Simulation summary

Task: estimate the r²SCAN on HSE06 geometries result for Be on B's site next to a vacancy of B in h-BN in P63/mmc (at the measured lattice, charge -1, spin 1/2, about C1 symmetry, nucleus: B with 3 N at 1.42 to 1.50 Å, 4.08 Å from the atom with the most spin).
Answer: quadrupole coupling eQVzz/h of ¹¹B 3.22 MHz and net spin on the atom (in its Voronoi cell) 0.009 electrons